formula  space group  system  method  remark  result
Ca2Pt4AuSn3  P-4m2  neutral Pt vacancy (site 1 of 3), 30-atom cell  WC  -  average DOS within approximately ±0.4 eV of the Fermi level 0.464 states/eV per atom
In3AuBa  I4mm, tetragonal  Au(i)^0, 25-atom cell  DFT-HSE06  -  average DOS within approximately ±0.4 eV of the Fermi level 0.334 states/eV per atom
NbZr2Se6  -  As(Se) (next to 1 Nb and 2 Zr) in a sheet, 1 in 18  DFT-HSE06  doubtful  average DOS within approximately ±0.4 eV of the Fermi level 0.273 states/eV per atom
SnCu2Te3  Imm2, orthorhombic  Pb(Cu), 1 in 10  vdW-DF2  -  average DOS within approximately ±0.4 eV of the Fermi level 0.312 states/eV per atom
PtCoRh2La6  R3, rhombohedral  Ag(Rh) (next to 1 Co and 6 La), 1 in 8  DFT (LDA)  -  average DOS within approximately ±0.4 eV of the Fermi level 0.796 states/eV per atom
Ti4Ag3  I4/mmm  -  DFT-r2SCAN  -  average DOS within approximately ±0.4 eV of the Fermi level 0.603 states/eV per atom
Hf5Si4  P63/mcm, hexagonal  -  r2SCAN+SOC  -  average DOS within approximately ±0.4 eV of the Fermi level 0.419 states/eV per atom
AlMn2  I4/mmm, tetragonal  -  SCAN+rVV10  -  average DOS within approximately ±0.4 eV of the Fermi level 0.799 states/eV per atom
NiAs-type SnPt  -  Ag(Sn), 1 in 16  WC  -  average DOS within approximately ±0.4 eV of the Fermi level 0.364 states/eV per atom
In4NPAs2  P-42m, tetragonal  -  HSE12s  -  average DOS within approximately ±0.4 eV of the Fermi level 0.090 states/eV per atom
HfV3O8  Pmmm  In substituting for V (site 1 of 3), 1 in 9  r2SCAN+rVV10  -  average DOS within approximately ±0.4 eV of the Fermi level 0.295 states/eV per atom; spin polarization near the Fermi level 98.50 %; total spin moment m_s of the cell 7 Bohr magnetons; largest local magnetic moment (spin contribution) 0.995 Bohr magnetons
FeCaPN  P4/nmm, tetragonal  -  DFT-HSE06  -  average DOS within approximately ±0.4 eV of the Fermi level 0.222 states/eV per atom
Y5BSe4  I4/m  Sc substituting for Y (next to 2 B and 4 Se), 1 in 15  DFT-PBEsol  -  average DOS within approximately ±0.4 eV of the Fermi level 0.335 states/eV per atom
Cu3Au5  Cmmm, orthorhombic  V(Cu)^0 (next to 10 Au and 2 Cu), 32-atom cell  rev-vdW-DF2  -  average DOS within approximately ±0.4 eV of the Fermi level 0.298 states/eV per atom
Ru4Hf3Ge  Pmmm, orthorhombic  -  DFT-r2SCAN  -  average DOS within approximately ±0.4 eV of the Fermi level 0.231 states/eV per atom
Ta3NbPt5  Imm2  -  DFT-r2SCAN  -  average DOS within approximately ±0.4 eV of the Fermi level 0.846 states/eV per atom; energy of mixing ΔE_mix (reference states: Ta4Pt5 and Nb4Pt5, both in space group I4/mmm) -2.266 meV atom⁻¹